Computed values

Ru(0001) + 1/4 ML O (hcp hollows, 2×2), band of the skeletal bend at C bonded to three C, Pt and Ru (mixed with the skeletal bend at CH bonded to two C and Pt; Ru-C stretch of CH2 bonded to C and Ru; the 3rd highest in wavenumber of 4 such; one mode per cell) at the reacting site after the step Pt(MeCp)Me3 → C9H15Pt* + H* (Pt(MeCp)Me3 dissociates at a C-H bond of the ring's methyl), lateral cell size 1.0 nm²; r2SCAN+rVV10 (remark: such values missed their lab check in r2SCAN+rVV10; the product may have lower forms); harmonic vibrational wavenumber ν̃: 443 cm-1; ω_harm (D in place of H): 409 cm-1
chlorine-covered 2×1 silicon (001) surface, band of the Ge-Si stretch of Si bonded to three Cl and Ge (mixed with the symmetric Si-Cl stretch of Cl bonded to Si; skeletal bend at Si bonded to three Cl and Ge; one mode per cell) at the reacting site after the step SiCl2(g) + Cl* → SiCl3* (at a surface Ge atom next to Si), lateral cell size 2.4 nm²; rev-vdW-DF2 (remark: the product may have lower forms); harmonic vibrational wavenumber ν̃: 310 cm-1
amorphous SiO₂ surface with 4.1 OH groups per nm², band of the O-H stretch of OH bonded to Si (2 modes per cell) at the reacting site after the step O-H* + O-MoOCl3* → (O)2MoOCl2* + HCl (earlier: MoOCl4 binds at O-H and loses Cl as HCl), lateral cell size 1.5 nm²; r2SCAN+rVV10 (remark: such values missed their lab check in r2SCAN+rVV10; one small patch, and a learned potential made the glass; the product may have lower forms); intensity-weighted band center in the harmonic approximation: 3845 cm-1; anharmonic frequency (Morse estimate): 3659 cm-1; ω_harm (D in place of H): 2800 cm-1
clean alpha-Al₂O₃ (0001), band of the antisymmetric C-H stretch of CH3 bonded to Si (5 modes per cell) at the reacting site after the step SiMe3Cl → SiMe3* + Cl*, lateral cell size 1.4 nm²; DFT-PBEsol (remark: such values missed their lab check in r2SCAN+rVV10; other bonds also changed, which the equation doesn't show; the product may have lower forms); intensity-weighted band center in the harmonic approximation: 3039 cm-1
hexagonal GaN, pair made of a P atom occupying a N lattice site and a Mn atom occupying a Ga lattice site (P_N–Mn_Ga), charge +1, Cs but nearly C3v symmetry, local vibrational mode: the highest of 3, mainly a stretch of Mn-P, in a phonon gap; RPBE at r2SCAN's lattice (remark: its lab check passed, but had no case like this); ω_harm: 458 cm-1
(10-10) surface of AlN with one NH₂ group bonded to each outermost aluminum and one hydrogen atom to each outermost nitrogen, band of the wag of NH2 bonded to Al (mixed with the rock of NH2 bonded to Al; the higher in wavenumber of 2 such; 3 modes per cell) at the reacting site after the step N-H* + MoO2Cl2 → N-MoO2Cl* + HCl, lateral cell size 0.9 nm²; DFT-PBEsol (remark: the product may have lower forms); intensity-weighted band center in the harmonic approximation: 679 cm-1
(0001) surface of β-Si₃N₄ bearing 6.0 NH₂ and 6.0 NH per square nanometer, band of the N-H stretch of NH bonded to Hf and Si (one mode per cell) at the reacting site after the step N-H* + N-HfCl3* → (N)2HfCl2* + HCl (earlier: HfCl4 binds at N-H and loses Cl as HCl), lateral cell size 1.5 nm²; rev-vdW-DF2 (remark: such values missed their lab check in r2SCAN+rVV10; the product may have lower forms); harmonic vibrational wavenumber ν̃: 3343 cm-1
hydroxylated (-111) surface of monoclinic HfO₂ with 2.3 terminal OH/nm² and 2.3 bridging OH/nm², band of the Hf-F stretch of F bonded to Hf and W (mixed with the symmetric Hf-O stretch of OH bonded to two Hf; the higher in wavenumber of 2 such; 2 modes per cell) at the reacting site after the step O-H* + WF6 → O-WF5* + HF, lateral cell size 1.3 nm²; DFT-PBEsol (remark: such values missed their lab check in r2SCAN+rVV10; other bonds also changed, which the equation doesn't show; the product may have lower forms; less sure, as it couples to atoms that were held); intensity-weighted band center in the harmonic approximation: 482 cm-1